Computed values

[r2SCAN+rVV10] Ir(111) with no preadsorbed species, band of the symmetric Ir-C stretch of CH2 bonded to two Ir (one mode per cell) at the reacting site after the step Me* → CH2* + H* (earlier: Me is adsorbed alone), A_cell = 1.0 nm² (remark: such values missed their lab check in r2SCAN+rVV10; other bonds also changed, which the equation doesn't show; the product may have lower forms): harmonic wavenumber = 611 cm-1, harmonic vibrational frequency upon H-to-D isotopic substitution = 575 cm-1
[rev-vdW-DF2] aminated monoclinic HfO2(001), with 3.8 bridging NH2 and 3.8 bridging OH per nm², band of the O-H stretch of hydrogen-bonded OH bonded to two Hf (one mode per cell) at the reacting site after the step N-H* + SiMe3(NMe2) → N-SiMe3* + HNMe2, 1.1 nm² cell (remark: such values missed their lab check in r2SCAN+rVV10; the product may have lower forms): harmonic wavenumber = 2835 cm-1
[rev-vdW-DF2] Mo(110) with no preadsorbed species, band of the symmetric C-H stretch of CH2 bonded to C and Ru (mixed with the antisymmetric C-H stretch of CH3 bonded to C; 2 modes per cell) at the reacting site after the step Ru(dmbd)(CO)3 → Ru(dmbd)(CO)2* + CO* (dmbd = 2,3-dimethylbutadiene), A_cell = 1.1 nm² (remark: such values missed their lab check in r2SCAN+rVV10; the product may have lower forms): ω_harm (intensity-weighted mean) = 3028 cm-1
[PBEsol] Ru(0001) with no preadsorbed species, band of the antisymmetric C-H stretch of CH3 bonded to C (4 modes per cell) at the reacting site before the step ZnEt* → Zn* + Et* (earlier: ZnEt2 dissociates at its bond to Et), A_cell = 1.0 nm² (remark: such values missed their lab check in r2SCAN+rVV10): ω_harm (intensity-weighted mean) = 2988 cm-1
[r2SCAN] wurtzite gallium nitride [P63mc, hexagonal], Ga-site Na, charge -1, Cs but nearly C3v symmetry, local vibrational mode: the 8th highest of 8, mostly of atoms other than the defect's Na, in a phonon gap (remark: its lab check passed, but had no case like this; a nearby empty level may soften the modes too much): harmonic wavenumber = 470 cm-1, ν̃_harm (¹⁴N → ¹⁵N at an N 2.22 Å from the defect Na) = 458 cm-1
[rev-vdW-DF2] a-SiO2 terminated by OH at an areal density of 4.1 nm⁻², band of the O-H stretch of weakly hydrogen-bonded OH bonded to Hf and Si (one mode per cell) at the reacting site before the step O-H* + (O)2HfCl2* → (O)3HfCl* + HCl (earlier: HfCl4 binds at O-H and loses Cl as HCl, then the grafted group loses Cl as HCl to another O-H), A_cell = 1.5 nm² (remark: such values missed their lab check in r2SCAN+rVV10; one small patch, and a learned potential made the glass): harmonic wavenumber = 3505 cm-1
[PBEsol] hydroxylated α-Al2O3(0001), with 15.3 bridging OH per nm², band of the antisymmetric Mo-F stretch of F bonded to Mo (one mode per cell) at the reacting site after the step O-H* + O-MoF5* → (O)2MoF4* + HF (earlier: MoF6 binds at O-H and loses F as HF), 1.4 nm² cell (remark: such values missed their lab check in r2SCAN+rVV10; the product may have lower forms; less sure, as it couples to atoms that were held): harmonic wavenumber = 439 cm-1
[r2SCAN+rVV10] otherwise H-covered Si(110), band of the umbrella of SiH3 bonded to Si (one mode per cell) at the reacting site after the step SiH3CH3(g) → SiH3* + CH3* (at two bonded surface atoms (bare Si and bare Si)), 1.3 nm² cell (remark: the product may have lower forms): harmonic wavenumber = 866 cm-1, harmonic vibrational frequency upon H-to-D isotopic substitution = 643 cm-1